{"compound": "Fe2Pt3Ni3", "space_group": "F222", "system": "neutral vacant Pt site (next to 4 Fe, 6 Ni and 2 Pt), cell size N_atoms = 32", "method": "HSEsol", "largest on-site spin moment [μ_B]": 3.669}
{"compound": "(11-20)-oriented KMnVF6 surface", "space_group": "P312", "system": "8.2 Å thick", "method": "GGA-PBEsol", "largest on-site spin moment [μ_B]": 4.323}
{"compound": "(110)-oriented Sc2CrF8 surface", "space_group": "C2/m", "system": "5.1 Å thick", "method": "r²SCAN", "largest on-site spin moment [μ_B]": 3.268}
{"compound": "(11-20)-oriented FeCN2 surface", "space_group": "P63/mmc", "system": "4.6 Å thick", "method": "HISS", "remark": "not the ground state", "largest on-site spin moment [μ_B]": 3.499}
{"compound": "Zn14FeS6Se9", "space_group": "P1", "method": "GGA-PBEsol", "largest on-site spin moment [μ_B]": 3.138}
{"compound": "RuNi8", "space_group": "I4/mmm", "system": "(100) surface, 11.2 Å film", "method": "HSE", "largest on-site spin moment [μ_B]": 1.751}
{"compound": "AmOCl", "space_group": "P4/nmm", "system": "(101) surface, 13.6 Å film", "method": "HSEsol", "largest on-site spin moment [μ_B]": 5.387}
{"compound": "(100)-oriented RbMnP surface", "space_group": "P4/nmm", "system": "13.4 Å thick", "method": "r²SCAN", "largest on-site spin moment [μ_B]": 2.980}
{"compound": "orthorhombic MgGeN2", "space_group": "Pna21", "system": "W replacing Mg, 1-in-8 replacement", "method": "r²SCAN", "remark": "doubtful: two programs disagree under PBEsol", "largest on-site spin moment [μ_B]": 0.894}
{"compound": "MnAt2", "space_group": "C2/m", "method": "r²SCAN", "largest on-site spin moment [μ_B]": 4.634}
{"compound": "CoAl2S4", "space_group": "I41/amd", "method": "GGA-PBEsol", "remark": "not the ground state", "largest on-site spin moment [μ_B]": 2.148}
{"compound": "L12 VPd3", "system": "Cd replacing Pd, 1-in-24 replacement", "method": "r²SCAN", "remark": "not the ground state", "largest on-site spin moment [μ_B]": 1.894}